First-principles data

single Sc atom on freestanding 1H-MoSe2 monolayer with one Se vacancy in the top Se layer, at the first-order saddle point of the penetration path; r2SCAN+rVV10; ΔE_def(sheet) 5.24 eV
one Pd atom on free-standing monolayer 1H-MoS2 with two neighbouring S vacancies in the upper face, at the transition state for passing through; r2SCAN+rVV10; ΔE_def(sheet) 4.72 eV
single Pb atom on unsupported 1H-phase MoS2 monolayer with a Mo vacancy and three of the S atoms bonded to it also missing, cut from the upper face, at the first-order saddle point of the penetration path; r2SCAN+rVV10; ΔE_def(sheet) 2.67 eV
one Xe atom on free-standing graphene with a six-atom hole (one ring) whose 6 rim atoms each carry one H, at the TS for diffusion through the layer; r2SCAN+rVV10; energy cost of deforming the sheet 2.03 eV; total magnetic moment 0.00 μ_B
one Rh atom on a free-standing pristine MoS2 monolayer with the trigonal prismatic 1H structure, at the first-order saddle point of the penetration path; r2SCAN+rVV10; ΔE_def(sheet) 7.18 eV
isolated Na atom on suspended single-layer h-BN containing a hexavacancy whose 6 edge atoms are each passivated by one H, at the first-order saddle point of the penetration path; r2SCAN+rVV10; ΔE_def(sheet) 1.01 eV
Ti (single atom) / free-standing pristine hexagonal SiO2 bilayer, at the first-order saddle point of the penetration path; r2SCAN+rVV10; ΔE_def(sheet) 0.36 eV
isolated Ta atom on a suspended pristine GaS monolayer, at the first-order saddle point of the penetration path; r2SCAN+rVV10; ΔE_def(sheet) 5.37 eV
one In atom on free-standing monolayer 1H-WSe2 with O in place of one Se of the upper face, at the transition state for passing through; r2SCAN+rVV10; ΔE_def(sheet) 6.66 eV
one Ru atom on free-standing pristine monolayer 1T-SnS2, at the transition state for passing through; r2SCAN+rVV10; ΔE_def(sheet) 4.65 eV
lone cesium adatom on suspended monolayer 1H-WSe2 with a tungsten monovacancy, at the first-order saddle point of the penetration path; r2SCAN+rVV10; ΔE_def(sheet) 2.52 eV
one He atom on free-standing monolayer 1H-MoS2 with one Mo vacancy, at the TS for diffusion through the layer; r2SCAN+rVV10; energy cost of deforming the sheet 0.48 eV; total magnetic moment 0.00 μ_B
one Ru atom on free-standing monolayer 1H-MoS2 with one S vacancy in the upper face, at 4% biaxial tension, at the transition state for passing through; r2SCAN+rVV10; ΔE_def(sheet) 2.12 eV
single V atom on unsupported 1H-phase MoS2 monolayer with a Mo vacancy and three of the S atoms bonded to it also missing, cut from the upper face, at the first-order saddle point of the penetration path; r2SCAN+rVV10 (remark: the top is a crossing of two electronic states); ΔE_def(sheet) 0.99 eV
free-standing monolayer 1H-MoS2 with one Nb_Mo substitutional defect and one adsorbed Ni atom, at the first-order saddle point of the penetration path; r2SCAN+rVV10 (remark: the path crosses beside the opening); ΔE_def(sheet) 2.90 eV
one Li atom on free-standing monolayer 1H-MoS2 with a 21.8° tilt boundary of pentagons and heptagons, with Mo-Mo bonds, at the transition state for passing through; r2SCAN+rVV10; ΔE_def(sheet) 0.51 eV
one Co atom on a free-standing 1H-WS2 sheet with an O impurity on one S site of the upper surface, at the first-order saddle point of the penetration path; r2SCAN+rVV10; ΔE_def(sheet) 3.77 eV
one Sr atom on free-standing monolayer 1H-WS2 with one W vacancy, at the transition state for passing through; r2SCAN+rVV10; ΔE_def(sheet) 2.59 eV
one Cd atom on free-standing pristine monolayer h-BN, at the transition state for passing through; r2SCAN+rVV10; ΔE_def(sheet) 12.28 eV
one Mo atom on free-standing monolayer InSe with one Se vacancy in the upper face, at the transition state for passing through; r2SCAN+rVV10 (remark: the highest hop lies on one face, not in the crossing); ΔE_def(sheet) 0.87 eV
single-atom Hf on a suspended graphene sheet with a 4O-substituted divacancy rim, at the first-order saddle point of the penetration path; r2SCAN+rVV10; ΔE_def(sheet) 8.04 eV
one K atom on free-standing monolayer 1T-PtSe2 with one Se vacancy in the upper face, at the transition state for passing through; r2SCAN+rVV10; ΔE_def(sheet) 4.48 eV
one Au atom on a free-standing 1H-WS2 sheet with an O impurity on one S site of the upper surface, at the first-order saddle point of the penetration path; r2SCAN+rVV10; ΔE_def(sheet) 8.50 eV
one K atom on free-standing pristine monolayer h-BN, at the transition state for passing through; r2SCAN+rVV10; ΔE_def(sheet) 12.92 eV
single Sn adatom on a free-standing pristine 1T-TiS2 monolayer, at the first-order saddle point of the penetration path; r2SCAN+rVV10; ΔE_def(sheet) 4.55 eV
single Zn atom on freestanding 1H-TaS2 monolayer with one S vacancy in the top S layer, at the first-order saddle point of the penetration path; rev-vdW-DF2; ΔE_def(sheet) 3.88 eV
one Ga adatom on free-standing monolayer 1H-MoS2 with a 21.8° pentagon/heptagon tilt grain boundary (S-S bonded), at the first-order saddle point of the penetration path; r2SCAN+rVV10; ΔE_def(sheet) 1.68 eV